DFT results

[r2SCAN+rVV10//rev-vdW-DF2] *MoOBr₃ → *MoOBr₂ + *Br over Mo(111) (remark: the same calculation in rev-vdW-DF2 missed its lab check): forward activation barrier from the adsorbed reactant = 0.02 eV
[RPBE//rev-vdW-DF2] *NHNH → *NHN + *H over Ru(10-15): forward activation barrier from the adsorbed reactant = 0.99 eV, ETS relative to the gas-phase reactant = -1.09 eV